## CsN2 [#139], constrained to the CsO2 lattice
WC results
DOS within ~0.2 eV of E_F: 0.619 states/eV per atom
Fermi-surface average of v_F: 3.998 10⁵ m/s
orientationally averaged unscreened plasma frequency: 3.740 eV
intraband plasma energy for polarisation parallel to the basal plane: 3.346 eV
Drude plasma energy ħω_p along the c axis: 4.425 eV
⟨ρλ⟩ (orientational average): 15.85 10⁻¹⁶ Ω m²

## In2AlNSb2 [P3m1]
WC results
DOS within ~0.2 eV of E_F: 0.203 states/eV per atom

## Ti2WIn [#123]
LDA (VWN) results
DOS within ~0.2 eV of E_F: 0.679 states/eV per atom
Fermi-surface average of v_F: 3.341 10⁵ m/s

## Mo2RuCu [#225]
r2SCAN results
DOS within ~0.2 eV of E_F: 1.273 states/eV per atom
Fermi-surface average of v_F: 3.138 10⁵ m/s
orientationally averaged unscreened plasma frequency: 5.606 eV
⟨ρλ⟩ (orientational average): 6.480 10⁻¹⁶ Ω m²

## In2BNAs2 [#156]
r2SCAN results
DOS within ~0.2 eV of E_F: 0.105 states/eV per atom

## B2 RhAl [Pm-3m], -1% biaxial strain in the (111) plane
PBEsol results
DOS within ~0.2 eV of E_F: 0.282 states/eV per atom
Fermi-surface average of v_F: 5.539 10⁵ m/s
strain energy E_s: 3.436 meV/atom
average in-plane stress (tensile positive): -4.255 GPa

## BeZnPb2As4 [#121]
HSE06 results
DOS within ~0.2 eV of E_F: 0.025 states/eV per atom

## PdPt5 [#12]
r2SCAN results
DOS within ~0.2 eV of E_F: 1.706 states/eV per atom

## Ru7Ir [#187]
WC results
DOS within ~0.2 eV of E_F: 0.763 states/eV per atom

## NbF2Cl2 [#13], at 4.5 gigapascals
optPBE-vdW results
DOS within ~0.2 eV of E_F: 1.078 states/eV per atom

## Zr3TaC [Pm-3m], on the lattice of Ti3TaC
r²SCAN+D3(BJ)+SOC results
DOS within ~0.2 eV of E_F: 0.646 states/eV per atom

## Ba3SrN4Cl2 [P1]
r²SCAN+rVV10 results
DOS within ~0.2 eV of E_F: 0.442 states/eV per atom

## barium disilicide [#191]
TM results
DOS within ~0.2 eV of E_F: 0.576 states/eV per atom
Fermi-surface average of v_F: 5.724 10⁵ m/s

## HfTi2Te6 [#162]
rev-vdW-DF2 results
DOS within ~0.2 eV of E_F: 0.473 states/eV per atom

## LaCuGa2Al [#44], constrained to the LaPtGa2Al lattice
optB88-vdW results
DOS within ~0.2 eV of E_F: 0.282 states/eV per atom

## CePdGa6 [#123]
r2SCAN results
remark: doubtful
DOS within ~0.2 eV of E_F: 0.394 states/eV per atom